We ran r²SCAN+rVV10 on Ti-doped polar orthorhombic Hf₀.₅Zr₀.₅O₂ (Pca2₁) with Ti on 6.25% of cation sites ((001)-oriented film at +2% biaxial strain, single Hf₁₅Zr₁₅Ti₂O₆₄ special quasirandom structure) and found that its mean Bader charge of Ti is 2.35 e, its mean Bader charge of Hf is 2.73 e, its mean Bader charge of Zr is 2.69 e and its mean Bader charge of O is -1.35 e.
We ran r²SCAN+rVV10 on monoclinic ZrO₂, space group P21/c, with Ti substituted on 12.5% of the cation sublattice (epitaxially strained to the (111) plane of the polar phase at -2% biaxial strain, in its own lowest-energy orientation, single Zr₂₈Ti₄O₆₄ SQS) (remark: the monoclinic phase is strongly distorted) and found that its mean Bader charge of Ti is 2.36 e, its mean Bader charge of Zr is 2.68 e and its mean Bader charge of O is -1.32 e.